DFT results

wurtzite AlN [P63mc], Mo on Al's site, charge +1, spin 1, about C3v symmetry, nucleus: Al with 4 N at 1.87 to 1.91 Å, 3.18 Å from the atom with the most spin, mean of 6 alike / HSE06 (remark: the isotropic part lacks core polarization) / ²⁷Al principal hyperfine constant A$_{ii}$ (smallest in magnitude) 8.63 MHz / intermediate-magnitude principal value of the ²⁷Al hyperfine tensor 8.93 MHz / principal ²⁷Al hyperfine coupling of largest magnitude 11.8 MHz